cobalt disilicide (CoSi₂) in No. 225, Ca-for-Si substitution (CaSi) by optB86b-vdW on r2SCAN geometries (remark: not checked against measurements) => dissolution energy of Ca with elemental bulk Ca and Si as reference states 2.54 eV
columbium carbide (NbC) in No. 225, Cl at a vacancy trap on the Nb sublattice, Cl at Nb vacancy, 5 Nb and 9 C neighbours, host C displaced off lattice sites, vacancy formation included, Cl₂ gas and elemental Nb references by r2SCAN+rVV10 on rescaled r2SCAN geometries (remark: not checked against measurements; the defect's cell may have distorted, which slightly raises its energy) => E_sol (no ZPE) 6.04 eV, heat of solution with the ZPE correction calculated in r2SCAN 6.08 eV
trinickel silicide (Ni₃Si) in No. 221, Cl in an interstitial position (Clᵢ), most stable configuration, Cl chemical potential from HCl (reactant) and H₂ (product) by PBEsol on rescaled r2SCAN geometries (remark: not checked against measurements; the small cell strains the interstitial, raising its energy) => E_sol (no ZPE) 7.13 eV, heat of solution with the ZPE correction calculated in r2SCAN 7.16 eV
tantalum diboride (TaB₂) in No. 191, Rh-for-Ta substitution (RhTa) by RPBE on r2SCAN geometries (remark: not checked against measurements) => dissolution energy of Rh with elemental bulk Rh and Ta as reference states 1.59 eV
iridium(IV) oxide (IrO₂) in No. 136, Pd-for-Ir substitution (PdIr) by r2SCAN meta-GGA (remark: not checked against measurements) => dissolution energy of Pd with elemental bulk Pd and Ir as reference states 1.48 eV
nickel monoaluminide (NiAl) in No. 221, Cd-for-Ni substitution (CdNi), chemical potentials bounded by the elemental phases or spontaneous vacancy formation, competing compounds not considered by PBEsol on r2SCAN geometries (remark: not checked against measurements) => defect formation energy of dissolved Cd, Ni-rich chemical potentials, bulk Cd reference 2.61 eV, defect formation energy of dissolved Cd, Al-rich chemical potentials, bulk Cd reference 1.49 eV
Ti5Si3 in P63/mcm, In on Ti's site, the lowest of the inequivalent sites, rich limits set by the pure elements or spontaneous vacancies, ignoring other compounds by PBEsol on r2SCAN geometries (remark: not checked against measurements) => defect formation energy of dissolved In, Ti-rich chemical potentials, bulk In reference 1.79 eV, defect formation energy of dissolved In, Si-rich chemical potentials, bulk In reference 0.45 eV
ruthenium monosilicide (RuSi) in No. 221, Mn-for-Si substitution (MnSi), chemical potentials bounded by the elemental phases or spontaneous vacancy formation, competing compounds not considered by optB86b-vdW on r2SCAN geometries (remark: not checked against measurements; may not be converged with the cell's size) => defect formation energy of dissolved Mn, Ru-rich chemical potentials, bulk Mn reference -0.06 eV, defect formation energy of dissolved Mn, Si-rich chemical potentials, bulk Mn reference 0.55 eV
AuAl2 in Fm-3m, Zn on Au's site by PBEsol on r2SCAN geometries (remark: not checked against measurements) => dissolution energy of Zn with elemental bulk Zn and Au as reference states 1.48 eV
TaC in Fm-3m, Ar trapped at a vacancy of C, Ar next to 6 Ta and 12 C, including the vacancy's formation, Ar taken from Ar gas, removed C referred to the pure element by r2SCAN meta-GGA (remark: not checked against measurements) => E_sol (no ZPE) 9.77 eV, E_sol (with ZPE) 9.82 eV
OsAl in Pm-3m, Cu on Al's site by optB86b-vdW on r2SCAN geometries (remark: not checked against measurements) => dissolution energy of Cu with elemental bulk Cu and Al as reference states 2.02 eV
extra Rh atom in methyl-doped organosilicate glass (SiCOH) at one CH3 to three Si, charge state q = 0, lowest-energy site per supercell, averaged over supercells by PBEsol on r2SCAN geometries (remark: not checked against measurements; the glass is a bond-switching model) => solution energy referenced to bulk Rh 3.64 eV, solution energy relative to a free Rh atom -3.03 eV
Ta₄N₅ in No. 87, Sn in an interstitial position (Snᵢ) by r2SCAN meta-GGA (remark: not checked against measurements) => solution energy of Sn relative to bulk Sn 5.37 eV
dipalladium silicide (Pd₂Si) in No. 189, Sb-for-Si substitution (SbSi), lowest of the nonequivalent sites, elemental-reference or zero-vacancy-energy bounds for the rich limits, equilibrium with other compounds disregarded by PBEsol on r2SCAN geometries (remark: not checked against measurements) => defect formation energy of dissolved Sb, Pd-rich chemical potentials, bulk Sb reference -1.35 eV, defect formation energy of dissolved Sb, Si-rich chemical potentials, bulk Sb reference 0.95 eV
AlTa₂C in No. 194, Be-for-C substitution (BeC) by RPBE on r2SCAN geometries (remark: not checked against measurements) => solution energy of Be relative to bulk Be and diamond 2.32 eV
TaN in P-62m, Ni on N's site by PBEsol on r2SCAN geometries (remark: not checked against measurements; may not be converged with the cell's size) => solution energy of Ni relative to bulk Ni and N₂ 6.33 eV